First-principles data

DFT (r2SCAN) run on Li2MgHfSe4 [P2/m, monoclinic] finished: mean distance d_avg of the 6 nearest atoms from the Hf site = 2.681 Å
DFT-PBEsol run on CsRbAg2BrCl3 [Cm] finished: electron band mass = 0.37 m_0
DFT-PBEsol run on sodium tetraiodoaluminate [I-4, tetragonal] finished: electron band mass = 0.40 m_0
hybrid DFT (HSE06) run on Ta3VGa4 [Cm, monoclinic] finished: DOS near E_F (about ±0.4 eV) = 0.258 states/eV per atom
mBJ run on ScBiO4 [Cmmm] finished: electron band mass = 0.34 m_0
WC run on NaLi2AuI4 [I-42m, tetragonal] finished: average volume per atom = 35 Å³/atom
DFT-PBEsol run on RuIr3 [I4/mmm, tetragonal] finished: ΔH_f = 0.0 eV per atom
rev-vdW-DF2 run on HfTi2Fe3Al6 [Imm2, orthorhombic] finished: calculated direct gap E_g,dir = 0.649 eV
BEEF-vdW run on Li4Co [I4/m, tetragonal] finished: net spin moment = 0.3 Bohr magnetons per atom
DFT (r2SCAN) run on titanium orthosilicate [Cmmm, orthorhombic], at 20 GPa finished: calculated energy band gap = 1.5 eV
DFT (r2SCAN) run on Ca2Co2O5 [Ima2, orthorhombic] (remark: not the ground state) finished: DOS near E_F (about ±0.4 eV) = 0.228 states/eV per atom, spin polarisation of the electronic states near the Fermi level = -17.10 %, largest atomic spin magnetic moment = 2.789 μB
hybrid DFT (HSE06) run on cotunnite-type calcium chloride [Pnma, orthorhombic] finished: calculated energy band gap = 6.7 eV [lab value: CaCl2 (Pnnm): band gap = 10.5 eV (single crystal, XPS and quantum yield)]
hybrid DFT (HSE06) run on In3Ga2P3As2 [R3m, rhombohedral] finished: electron band mass = 0.07 m_0
BLYP run on SrIrO6I [P312, trigonal] finished: bulk modulus K = 73 GPa
TASK run on KRhS2 [R-3m, rhombohedral] finished: m_h* (harmonic average over directions) = 1.661 m_0
SCAN run on MnAl5 [P-62m, hexagonal] finished: average volume per atom = 14 Å³/atom
DFT (r2SCAN) run on YCrF6 [R-3, rhombohedral], on the lattice of BiCrF6 finished: nearest-neighbor distance averaged over all atoms = 1.943 Å, mean distance d_avg of the 6 nearest atoms from the Y site = 2.182 Å
MEAM (force field) run on MoPt2-type VNi2, -2.4% biaxial strain in the (001) plane (remark: doubtful: it relaxed to a cell whose proportions differ from the given one's by over 8%; without LO-TO splitting) finished: maximum zone-center phonon frequency (no LO-TO splitting) = 371 cm-1
mBJ run on Pb3CdSe4 [C2/m, monoclinic] (remark: doubtful) finished: electron band mass = 0.24 m_0
SevenNet-0 (machine-learned potential) run on A15 trimolybdenum silicide [Pm-3n, cubic] finished: ΔH_f = -0.4 eV per atom [lab value: formation enthalpy = -116.4 kJ/mol, or -0.3016 eV/atom (cubic)]
DFT-PBEsol run on CaRu2O6 [P-31m, trigonal] finished: lattice parameter along the a axis = 5.197 Å, lattice parameter c = 4.761 Å, mass per unit volume = 5.043 g/cm3, nearest-neighbor distance averaged over all atoms = 1.975 Å, average distance d_avg from O to the 2 nearest atoms = 1.924 Å
DFT (LDA) run on SrPb2O2Cl2 [C2/m, monoclinic] finished: electron band mass = 0.54 m_0
DFT (LDA) run on ScSeF [P63/mmc, hexagonal] finished: θ_D from the mean sound velocity = 455.1 K
DFT (r2SCAN) run on CaMgAgY [F-43m], +3.6% uniaxial strain along [110] (remark: without LO-TO splitting) finished: maximum zone-center phonon frequency (no LO-TO splitting) = 232 cm-1